Mo2S (P4/nmm) by r2SCAN+rVV10 -> cell volume per atom 16 Å³ per atom
CdIBr (Pmc21) by HSE06+D3 -> cell volume per atom 36 Å³ per atom